Computed values

HSE06 hybrid DFT run on C16H13Cl2P [P-1] finished: calculated bandgap energy = 2.8 eV
r2SCAN+rVV10 run on Be1 F6 Sn2 [C2/c] finished: calculated bandgap energy = 4.5 eV
r2SCAN meta-GGA run on Ca1 O6 P1 V1 [P21/c] finished: band gap pressure coefficient = 16.0 meV/GPa, calculated band gap volume deformation potential = -1.41 eV, calculated dE_g^dir/d ln V = -1.87 eV, bulk modulus −V(∂P/∂V) = 88.2 GPa
HSE06 hybrid DFT run on NiZrSnS3 [P21/m] finished: calculated bandgap energy = 0.8 eV
r2SCAN+U run on Cu1 Fe1 O5 P1 [Pnma] finished: band gap pressure coefficient = 0.2 meV/GPa, calculated band gap volume deformation potential = -0.03 eV, calculated dE_g^dir/d ln V = 0.03 eV, log-log slope of magnetic moment versus volume = 0.01, bulk modulus −V(∂P/∂V) = 146 GPa
r2SCAN+rVV10 run on Br6 Cs2 Sb1 Tl1 [P21/c] finished: electric field gradient (EFG) Vzz at cesium nuclei = -2.45 ×10²¹ V/m², asymmetry parameter η of the Cs EFG tensor = 0.92, Cs quadrupolar coupling magnitude = 0.203 MHz, maximum cesium nuclear quadrupole resonance (NQR) frequency = 0.040 MHz, electric field gradient (EFG) Vzz at thallium nuclei = 2.93 ×10²¹ V/m², asymmetry parameter η of the Tl EFG tensor = 0.55
r2SCAN meta-GGA run on Ce1 H2 La1 S2 [P-6m2] finished: site-projected magnetic moment of Ce = 0.92 μ_B
r2SCAN+U run on F6 Ga2 Mn1 [C2/c] finished: antiferromagnetic transition temperature = 2.5 K, T_ord (mean field) = 3.6 K, θCW = -4.6 K, spin-wave bandwidth = 0.42 meV, highest magnon speed = 0.36 km s⁻¹, velocity of the slowest spin waves = 0.09 km s⁻¹
r2SCAN meta-GGA run on Al1 S5 Sr2 Ti1 [Cmc21] finished: elastic constant C11 = 124 GPa, elastic constant C12 = 30.2 GPa, elastic constant C13 = 34.3 GPa, elastic constant C22 = 76.0 GPa, elastic constant C23 = 40.0 GPa, elastic constant C33 = 74.7 GPa
r2SCAN+rVV10 shifted to the HSE06 gap run on Ag1 Na1 P1 Rb1 [P21/m] finished: n(589 nm) at 37° from the a axis = 2.79, n at 589 nm along the indicatrix axis 47° from the crystallographic c axis = 3.47, real part of the refractive index for E ∥ b at 589 nm = 4.07
r2SCAN meta-GGA run on Au3 Cu3 Pd1 [R-3] finished: 400–700 nm absorption cross section per volume of a sphere in water in the small-particle limit = 24 μm²/μm³, 700–1350 nm absorption cross section per volume of a sphere in water in the small-particle limit = 4.7 μm²/μm³
r2SCAN meta-GGA run on CaY3Pd12 [P4/mmm] finished: ρλ along the worst axis = 20.5 ×10⁻¹⁶ Ω m²
r2SCAN meta-GGA run on Au2 In1 Sr1 Zn1 [I-4m2] finished: Zn quadrupolar coupling magnitude = 0.576 MHz, maximum zinc nuclear quadrupole resonance (NQR) frequency = 0.173 MHz, electric field gradient (EFG) Vzz at indium nuclei = -6.50 ×10²¹ V/m², asymmetry parameter η of the In EFG tensor = 0.00, In quadrupolar coupling magnitude = 121 MHz, maximum indium nuclear quadrupole resonance (NQR) frequency = 20.2 MHz
r2SCAN meta-GGA run on Ga2 O3 [R-3] finished: B/G = 2.03, longitudinal sound velocity = 7.15 km s⁻¹, transverse elastic wave velocity vt = 3.90 km s⁻¹, average speed of sound = 4.35 km s⁻¹, Debye temperature = 599 K, minimum lattice thermal conductivity = 1.8 W/m·K; vs experimental value: Ga2 O3 (C2/m): Debye temperature = 738 K
r2SCAN meta-GGA run on Ca2 Pd1 Si1 [P21/m] finished: shear modulus of elasticity = 19.8 GPa, Young's modulus (Y) = 52.5 GPa, Poisson's ratio (μ) = 0.32, crystal density = 3.61 g/cm3, bulk modulus −V(∂P/∂V) = 48.1 GPa, AU = 0.76
r2SCAN meta-GGA run on Ag2 O4 P1 Tl1 [I222] finished: electron effective mass along the a axis = 0.47 m_e, me*[010] = 0.67 m_e, electron effective mass me* along the c direction = 0.70 m_e